Calculated properties

[LAK on r2SCAN geometries] amorphous In-Zn-O with In:Zn = 5:1, In atom (bonded to 5 O and 1 H; to 6 O without the defect; 2.13 Å from the defect) at an O vacancy holding one H (charge +1; as H on metal; the missing O was bonded to 2 In and 2 Zn; nearest metals Zn at 1.9 Å, In at 2.2 Å, In at 2.3 Å, Zn at 2.7 Å and In at 3.8 Å) (remark: such values missed their lab check, which had only other elements; a learned potential made the glass; the sign means little, as η is near 1): quadrupole coupling C_Q of ¹¹⁵In = -220 MHz
[ωB97M-V/SMD//B3LYP-D4 with 12 explicit outer waters plus a DLPNO-CCSD(T) correction found without them] ligand exchange [Zr(OH)₄(H₂O)₂] + C₅H₉NO₂ → [Zr(C₅H₈NO₂)(OH)₃(H₂O)] + 2 H₂O in water, ligand, in any protonation state: L-prolinate (remark: not checked against measurements, and ωB97M-V/SMD's mean absolute error on binding constants is 2.5 log units): log10 of the equilibrium constant at 25 °C = 1.4